compound  space group  system  theory  remark  result
TiSi₂ (titanium disilicide)  Fddd, no. 70  randomly distributed Ni_Ti substitutional defects, concentration 36% on the titanium sublattice, 11.9 per 100 sites overall  DFT-PBEsol  -  density of states at the Fermi level 0.39 states/(eV atom)
ruthenium (101̄0) surface, bare before adsorption, with 2.2 × 10¹⁴ I atoms/cm² adsorbed  -  reaction HI(g) → I(surface) + 1/2 H2(g), lateral cell area of 0.92 nm²  r²SCAN+rVV10  this method missed its lab check; r2SCAN+rVV10's magnetism here may be an artefact  mean reaction energy (from zero up to this coverage) -2.59 eV
GB diffusion of Sn in the Σ5 (210)[001] symmetric tilt GB of fcc Ir  -  -  DFT-r2SCAN  this method missed its lab check  migration barrier of the pair of substitutional Sn and a vacancy on Ir sites (along [001]) 2.54 eV; migration barrier of the pair of substitutional Sn and a vacancy on Ir sites (along [1-20]) 2.81 eV; migration barrier of the Sn interstitial or interstitialcy (along [001]) 1.65 eV; migration barrier of the Sn interstitial or interstitialcy (along [1-20]) 2.30 eV
NH₃-assisted hydrolysis of the Ge–Si bond in the SiGe cluster model GeH₂(OH)-SiH₃ in aqueous solution  -  reactants plus 3 explicit H2O, etchant conc. 1 M, direct non-adduct route  ωB97M-V/C-PCM//B3LYP-D4  this method missed its lab check  Gibbs energy of the reactant complex relative to the separated reactants (25 °C) 25.9 kJ/mol; Gibbs energy of the first transition state relative to the separated reactants (Ge-O forms, Ge-Si breaks and H transfer, 25 °C) 127.2 kJ/mol; Gibbs energy of the intermediate relative to the separated reactants (with the bond broken and a new group on the center, 25 °C) 113.6 kJ/mol; Gibbs energy of the second transition state relative to the separated reactants (H transfer, 25 °C) 126.4 kJ/mol; Gibbs energy of the product complex relative to the separated reactants (25 °C) 0.6 kJ/mol
Ta₂N (tantalum heminitride)  P3̄1m, no. 162  Brᵢ, most stable site, Br next to 6 Ta and 3 N, host Ta/N displaced off the lattice sites, Br taken from HBr with release of H2  RPBE on rescaled r²SCAN geometries  not checked against measurements; the lowest interstitial has a host atom off its site, which may take a high barrier to reach; in the undisturbed crystal it would dissolve less, bind to vacancies more strongly and perhaps move faster; the small cell strains the interstitial, raising its energy  solution energy (without zero-point energy) 8.33 eV; solution energy (with zero-point energy from r2SCAN) 8.35 eV
free-standing wz-GaN(0001) (bulk space group P6_3mc, thickness of 7 cation layers)  -  2×2 periodicity with 3 × (OH⁻ on the positive-polarization face + H⁺ on the negative-polarization face), Sc_Ga doping of 1 per 35 Å² cell in the outermost cation layer at the positive-polarization face  r²SCAN+rVV10  not checked against measurements; sensitive to the arrangement of H; the k-mesh can miss a band edge  ionisation energy (polarization's positive face) 5.19 eV; ionisation energy (polarization's negative face) 4.05 eV; electron affinity (polarization's positive face) 3.03 eV; electron affinity (polarization's negative face) 1.90 eV; calculated band gap (counting any surface states) 2.15 eV
Sr-doped tetragonal (P42/nmc) Hf₀.₅Zr₀.₅O₂ with Sr on 6.25% of cation sites and compensating vacancies on 3.12% of O sites  -  on a (111) polar-phase template at +2% epitaxial strain, in its own energetically favored orientation, one Hf₁₅Zr₁₅Sr₂O₆₂ quasirandom configuration  r²SCAN+rVV10  this method missed its lab check; the tetragonal cell is distorted, and is tetragonal only on average  energy relative to the polar Pca21 film -20.7 meV per formula unit
(101) face of alpha-cristobalite SiO₂ carrying 4.9 hydroxyls per square nanometre as single silanols  -  C atom (in C4H10AlO3; bonded to 2 H, O and C) of the adsorbed product of the step O-AlEt2* + O3 → O-AlEt(OOOEt)* (earlier: AlEt3 monomer binds at O-H and loses Et as C2H6), surface coverage 0.61 nm⁻²  r²SCAN ΔSCF on r²SCAN+rVV10 geometries  its lab check passed, but had no case like this; the product may have lower forms  core-level C 1s binding energy (from the vacuum level of the adsorbate-free surface, calibrated to one measured line) 291.37 eV